Computed values

WMo2Ni2 in I4mm, -2.4% [001] uniaxial strain by r²SCAN -> lattice constant a 3.149 Å, lattice constant c 13.60 Å, density 12.14 g/cm³, mean distance to the nearest neighbour 2.513 Å, shortest distance from Ni to its first shell of neighbours 2.464 Å, longest distance from Ni to its first shell of neighbours 3.149 Å
Be2Mg3Se2Te3 in R3m, (0001) biaxial strain, ε = +1% by HSE06 -> mean electron mass 0.24 m_e
Y4LuP5 in I4/m, (001) biaxial strain, ε = +3% by r²SCAN -> strain normal to the (001) plane -0.865 %
Ca2NiGa3Al4 in P-4m2 by PBEsol -> lowest optical phonon at the zone centre (negative if imaginary) 17.30 cm⁻¹
LuGeSi in Cmcm by HSE06 -> lowest optical phonon at the zone centre (negative if imaginary) 83.10 cm⁻¹
Ni4Au2CuAgPb8 in C2/m by r²SCAN+SOC -> volume 21.1 Å³/atom
InGa6P7 in R3m by vdW-DF2 (remark: doubtful: it includes the strain energy of another functional's geometry) -> energy of formation -0.33 eV/atom
ordered MgSn0.75Ge0.25As2 in P1, -1% [001] uniaxial strain by LDA -> mean electron mass 0.06 m_e